spinel V2LiO4
functional: DFT (r2SCAN)
modulus of elasticity in shear: 68 GPa
Young modulus: 179 GPa

SnPb5O8 (P2/m)
functional: r2SCAN+rVV10
modulus of elasticity in shear: 30 GPa
Young modulus: 76 GPa

Al8Cr4Nb (I4/mmm)
functional: DFT (r2SCAN)
modulus of elasticity in shear: 87 GPa
Young modulus: 207 GPa

VScN2 (I4_1/amd)
functional: DFT-PBEsol
modulus of elasticity in shear: 168 GPa
Young modulus: 410 GPa